Computed values

When the gas-phase protolysis Ni(CH2CHCH2)Cp + CH3C(O)OH → Ni(CH3C(O)O)Cp + CH3CHCH2 is calculated with transition-state theory with Eckart tunneling on ωB97M-V//ωB97X-D3(BJ) (remark: this method missed its lab check on rates; needs a change of spin, so may be far slower; another path, which needs no crossing of spins, may set the rate), the log10 of the HPL rate coefficient (cm³ molecule⁻¹ s⁻¹) on the triplet PES at 100 °C is -17.9, the log10 of the HPL rate coefficient (cm³ molecule⁻¹ s⁻¹) on the triplet PES at 200 °C is -17.2, the log10 of the HPL rate coefficient (cm³ molecule⁻¹ s⁻¹) on the triplet PES at 300 °C is -16.6 and the log10 of the HPL rate coefficient (cm³ molecule⁻¹ s⁻¹) on the triplet PES at 400 °C is -16.1.

When cyclic CCHCHCHCH adsorbed on Al-terminated NiAl(100) is calculated with optB88-vdW//rev-vdW-DF2 (remark: the same calculation in rev-vdW-DF2 missed its lab check), the formation energy w.r.t. CH4(g) + H2(g) is 4.42 eV.

When the reaction N-H* + Ni(iPr-amd)2 → N-Ni(iPr-amd)* + HiPr-amd (first ligand exchange; iPr-amd = N,N'-diisopropylacetamidinato) on β-Si3N4(0001) with 6.0 NH2 and 6.0 NH per nm² (1.50 nm² cell) is calculated with r2SCAN+rVV10, the transition-state Bader charge of the reacting H atom is 0.52 e and the transition-state Bader charge of the reacting Ni atom is 1.17 e.

We ran LAK ΔSCF on r2SCAN geometries on an In atom (neighbours O at 2.05, 2.08, 2.17 and 2.24 Å; H at 1.75 Å; nearest metal Ga at 3.14 Å; 1.75 Å from the defect) at an O vacancy with one H 3.4 Å away (charge -1; as H on metal; the missing O was bonded to 3 In and 1 Ga; the metals nearest to the vacant site are In at 1.5 Å, In at 2.0 Å, Ga at 2.2 Å, In at 3.3 Å and Ga at 3.6 Å) in amorphous oxide of In and Ga in the atomic ratio 1:1 (remark: not checked against measurements; a learned potential made the glass; metals trap two of the electrons, and in HSE06 such forms are almost never as stable as charge +1; without the cell's charged background, about 0.2 eV higher per unit of positive charge) and found that its In 3d core-level shift (CLS) from the mean In binding energy in the pristine film is -0.27 eV.

We ran ωB97M-V//ωB97X-D3(BJ) on the gas-phase dissociation Zr(NMe2)3(O2CH)⁻ → Zr(NMe2)2(O2CH)⁻ + NMe2 (remark: not checked against measurements; the ion is at best metastable) and found that its fragmentation energy at 0 K is 3.38 eV.

We ran r2SCAN on r2SCAN+rVV10 geometries on a surface Si atom (bonded to 4 Ni and Si, and to Si of the adsorbate; 0.1 Å above the adsorbate-free surface's top heavy atom) beside intact adsorbed SiI4 on clean (010)-oriented NiSi surface (Pnma convention, b shorter than a and c) (coverage = 0.89/nm2) (remark: the thin slab distorts; the surface is metastable, as it has a lower form; partly dissociated, with a bond stretched by over 18%; at best metastable, as a reacted form is lower) and found that its Bader atomic charge q(Si) in the electronic ground state is 0.38 e and its Bader charge on Si in the core-hole state, including the charge of the hole is -0.57 e.

We ran r2SCAN+rVV10 on a single S atom adsorbed on monolayer 1T-HfS2 (remark: not checked against measurements) and found that its adatom adsorption energy E_ads (gas-phase atom as zero, negative if bound) is -2.026 eV.

We ran r2SCAN + T-matrix on Ta on the Al site (Ta_Al) in wurtzite AlN (space group P6_3mc, hexagonal) (defect charge +1, spin magnetic moment 1 μ_B) (remark: not checked against measurements; the defect's scattering is probably a little low; a charged defect's resonance can depend on the cell's size; leaves out scattering by the defect's spin or reorientation; the force constants are rough) and found that its lowest-lying phonon scattering resonance frequency, phase-shift derived, sharp or broad is 2.5 THz.

When W_Ga-substituted α-Ga2O3 (R-3c) at an W fraction of 1.56% on the Ga site, 6.5×10²⁰ cm⁻³ (periodic neutral impurities, r2SCAN lattice of the undoped host, spin-orbit coupling neglected) is calculated with r²SCAN (remark: not checked against measurements), the ΔE_V on doping (host-core aligned) is -0.018 eV, the band-unfolding weight of the VBM state is 98 %, the W character of the VBM is 0.1 % and the valence-band-edge spin splitting ΔE_v (minority − majority) is 0.005 eV.

When the aqueous cleavage of the Si-H bond of Si(OH)3-H by water (helped by NH3) (3 further explicit waters, etchant at 1 mol/L, associative path) is calculated with LC-ωPBE-D3(BJ)/SMD//B3LYP-D4 (remark: this method missed its lab check), the Gibbs energy change ΔG for forming the prereaction complex from the separated reactants at 25 °C is 20.7 kJ mol⁻¹, the ΔG at 25 °C from the separated reactants to the first transition state (Si–O bond formation with hydrogen transfer) is 53.2 kJ mol⁻¹, the ΔG of the first intermediate (adduct) vs. separated reactants at 25 °C is 45.2 kJ mol⁻¹, the Gibbs free energy of TS2 (Si–H bond cleavage) relative to the separated reactants at 25 °C is 78.3 kJ mol⁻¹, the Gibbs free energy change at 25 °C from the separated reactants to the second intermediate, with the bond broken and a new group bonded to the central atom is 48.7 kJ mol⁻¹ and the G(TS3, H transfer) − G(isolated reactants) at 25 °C is 50.6 kJ mol⁻¹.

When a single interstitial V atom in a-Ru70Ta30 (initial guess: largest voids, structure relaxed, mean across sites) is calculated with PBEsol on r2SCAN geometries (remark: not checked against measurements; a learned potential made the glass), the heat of solution relative to bulk V is -0.44 eV.

When the reaction AlH(CH3)2* → AlH(CH3)* + CH3* on Al-terminated RuAl(100) precovered with 2.5 (EtCp) per nm² (A = 1.61 nm²) is calculated with harmonic transition-state theory on optB88-vdW//rev-vdW-DF2 (remark: the same calculation in rev-vdW-DF2 missed its lab check on clean surfaces' barriers; the barrier may be too high, as the path starts above the reactants' lowest state; the layer rearranges into a higher form than its reference, and a lower one may exist; the search may have missed a lower arrangement of the layer; the barrier may be too low, as DFT didn't follow the whole path), the log10(reaction probability per collision from the gas) at 300 °C, site blocking by the layer ignored is -8.9.

When Cd1 Se1 (space group F-43m, cubic) (under (111)[1-10] shear, all other stress components relaxed) is calculated with r²SCAN, the relative change in shear-plane spacing at 21% shear strain is -0.9 %, the relative change in shear-plane spacing at 24.5% shear strain is -1.4 %, the relative change in shear-plane spacing at 28% shear strain is -1.9 %, the relative change in shear-plane spacing at 31.5% shear strain is -2.4 %, the relative change in shear-plane spacing at 35% shear strain is -2.9 % and the relative change in shear-plane spacing at 36.8% shear strain is -3.2 %.

When CH3 adsorbed on Mo(110) precovered with 4.5 N(CH3)2 per nm² (1.12 nm² cell) is calculated with rev-vdW-DF2 (remark: this method missed its lab check on clean surfaces; the layer rearranges into a higher form than its reference, and a lower one may exist), the surface binding energy of the adsorbate, E_b (negative if bound) is -2.16 eV and the weakening of adsorption relative to the clean surface (positive if weaker) is 0.52 eV.

When atomic I adsorbed on Ir(111) precovered with 7.8 CO per nm² (1.03 nm² cell) is calculated with rev-vdW-DF2 (remark: the layer rearranges into a higher form than its reference, and a lower one may exist), the q_Bader(ads) is 0.09 e, the work function shift upon adsorption is -0.27 eV and the highest harmonic vibrational frequency of the adsorbate is 122 cm-1.

We ran PBEsol on HSE06 geometries on Sr on the Ga site (Sr_Ga) in monoclinic Ga2O3 (charge 0, spin 1/2, on the Ga site with 6 O at a mean 2.00 Å, about C1 symmetry, nucleus: O with 3 Ga at 1.86 to 2.05 Å, 2.38 Å from the atom with the most spin) (remark: a lower, rearranged state exists) and found that its ¹⁷O isotropic hyperfine coupling constant is -44.5 MHz, its ¹⁷O anisotropic HFCC A_aniso (A∥ = A_iso + 2A_aniso) is -48.7 MHz, its ¹⁷O quadrupole coupling constant is 2.75 MHz and its Voronoi spin population of the atom is 0.313 electrons.

When a surface Cl atom (bonded to Cl and Ti; 0.2 Å above the adsorbate-free surface's top heavy atom) beside reacted F2 (split into 2 × F (on Ti)) on chlorinated rutile TiO2(110), with 2.6 terminal Cl and 2.6 bridging Cl per nm² (coverage = 0.87/nm2) is calculated with r2SCAN on r2SCAN+rVV10 geometries (remark: other products may be lower), the Bader atomic charge q(Cl) in the electronic ground state is -0.12 e.

We ran r2SCAN on r2SCAN+rVV10 geometries on an N atom (bonded to 3 C, and to Ge of the surface) of intact adsorbed NMe3 on pristine p(2×2)-reconstructed Ge(100) with buckled dimers (coverage = 0.78/nm2) and found that its Bader atomic charge q(N) in the electronic ground state is -1.17 e, its Bader charge on N in the core-hole state, including the charge of the hole is -1.17 e and its gain in QTAIM electron population of the adsorbate due to the core hole (exaggerates the charge transfer) is 0.29.

When the reaction Cu(dmap)* → Cu(CH3N(CH3)CH2C(CH3)O)* + H* on Al/Cu-terminated θ-CuAl2(101) (dmap: 1-dimethylamino-2-propoxide) is calculated with rev-vdW-DF2 (remark: the barrier may be too low, as DFT didn't follow the whole path), the C-H bond length in the transition state (breaking bond) is 2.39 Å, the abs(ν_imag) at the TS, rigid slab is 90 cm-1, the net adsorbate charge at the transition state from Bader analysis is -1.64 e and the ZPE correction to the forward barrier is -0.22 eV.

We ran ωB97X-D3(BJ) on Mo(NH2)2Cl2 + NH3 → Mo(NH2)3Cl + HCl (gas-phase protonolysis) and found that its R_Mo–Cl (reacting bond in reactant 1) is 2.28 Å, its Mo-Cl Mayer BO (reacting bond, reactant 1) is 1.08, its Hirshfeld partial charge on the Mo atom of the first reactant is 0.69 e, its H–N interatomic distance for the bond undergoing reaction in the second reactant is 1.01 Å and its H–N Mayer bond order in the second reactant (reacting bond) is 1.00.

When the OH/RuO2(110) adsorption system with a bare substrate (intact molecule, surface coverage 0.85 nm^-2) is calculated with rev-vdW-DF2, the shortest bond length between an O atom of the adsorbate and an Ru atom of the surface is 1.92 Å.

When Ru(dmpd)2 adsorbed on Ru(10-15) precovered with 5.9 O per nm² (1.69 nm² cell, dmpd: 2,4-dimethylpentadienyl) is calculated with r2SCAN+rVV10//rev-vdW-DF2 (remark: the same calculation in rev-vdW-DF2 missed its lab check on clean surfaces; the layer rearranges into a higher form than its reference, and a lower one may exist; the search may have missed a lower arrangement of the layer), the surface binding energy of the adsorbate, E_b (negative if bound) is -3.38 eV.

When a free-standing 1.58 nm diameter [110] nanowire of TiN (space group Fm-3m) (62 atoms per repeat, as Ti31N31) is calculated with RPBE on rescaled r2SCAN geometries, the density of states at the Fermi level is 0.346 states/(eV atom).

When F on O's site (2.0 Å into the amorphous HfO2 from the electrode's outer plane; nearest its centre are F at 0.0 Å, Hf at 2.1 Å and Hf at 2.1 Å) in a stack of amorphous HfO2 between TiN(001) electrodes is calculated with PBEsol on r2SCAN geometries (remark: atoms' shifts narrowly missed their lab check; one small model of the interface; the stack has a lower, rebuilt form), the change in Hf 4f binding energy on introducing the defect (initial-state model, 2-atom average at 2.1 Å from the defect centre) is 0.40 eV, the initial-state Ti 2p BE with the defect minus that without it, for one atom 2.2 Å from the defect center is -0.16 eV, the initial-state O 1s BE with the defect minus that without it, for one atom 2.6 Å from the defect center is 0.13 eV, the initial-state O 1s BE with the defect minus that without it, for one atom 2.7 Å from the defect center is 0.12 eV, the initial-state N 1s BE with the defect minus that without it, for one atom 2.8 Å from the defect center is 0.04 eV and the change in N 1s binding energy on introducing the defect (initial-state model, single atom, lower in value of 2 kinds of site 2.9 Å from the defect centre) is 0.03 eV.